Calculated properties

HfWO₅ (I4mm, tetragonal), 2.5 GPa by PBE => atomic volume 19.2 Å³ per atom
PbSn₄Se₅ (I4/mmm, tetragonal) by PBEsol => atomic volume 26.6 Å³ per atom
simple cubic tin, 0.5 GPa by PET-MAD-S 1.6 (machine-learned potential) => incompressibility 46 GPa; vs lab value: Sn (tetragonal, I41/amd) at ambient pressure: bulk modulus 55.4 GPa (298 K)
ordered HgS₀.₅Se₀.₅ (P3m1, trigonal) by PET-OMAD-S (machine-learned potential) => atomic volume 27.0 Å³ per atom